At the hybrid DFT (HSE06) level, monoclinic BaSrHf3O8 (Cm) shows a mean first-shell distance at the O site of 2.133 angstrom.
According to r2SCAN+D3(BJ), InAlO3 (C2/m) has a mean first-shell distance at the O site of 1.997 angstrom.
At the hybrid DFT (HSE06) level, monoclinic Li3POSe3 (Cm) shows a mean first-shell distance at the O site of 1.567 angstrom.
At the DFT (r2SCAN) level, monoclinic ordered Ba2Sn0.5Si0.5O4 (Pm) shows a mean first-shell distance at the O site of 1.799 angstrom.